Computed values

ruthenium oxide (I4₁/amd)
functional: r2SCAN
heat of formation: -0.97 eV atom⁻¹
experiment: RuO2 (tetragonal, P42/mnm): formation enthalpy -305 kJ/mol (298 K)

AgRuTaO₅ (Pbam)
functional: r2SCAN
heat of formation: -1.71 eV atom⁻¹

Li₅AsO (Ama2)
functional: HSE06
calculated Eg (direct): 2.28 eV
calculated band gap in the presence of spin-orbit coupling: 2.24 eV

L12 Ni₃Ge
functional: anisotropic Eliashberg theory in PBEsol
superconducting critical temperature Tc (anisotropic Migdal–Eliashberg): 0.0 K

Ni3Pt4 (I4/mmm), (001) surface
functional: r2SCAN
E_surf: 1.79 J m-2

Sc₂B₃N₅ (P2₁/c)
functional: r2SCAN
total magnetic moment per atom: 0.00 μ_B/atom

Ti₃Si (P4₂/n)
functional: r2SCAN
elastic shear modulus: 72 GPa
modulus of elasticity in tension: 183 GPa

SrLaNbO₅ (P2₁/c), nonmagnetic calculation
functional: r2SCAN
heat of formation: -3.31 eV atom⁻¹

aluminum orthophosphate (Fmmm)
functional: r2SCAN
total magnetic moment per atom: 0.00 μ_B/atom

Sr4Y4Mn2Fe3Zr3O24 (Cc)
functional: HSE06
average altermagnetic spin splitting (HSE06): 0.279 eV

SnGe₅Si (C2)
functional: r2SCAN
calculated band gap Eg: 0.45 eV

Sr₃Mn₂Sc₂As₂O₅ (I4/mmm)
functional: HSE06
calculated Eg (direct): 1.86 eV
calculated density: 4.89 g/cm^3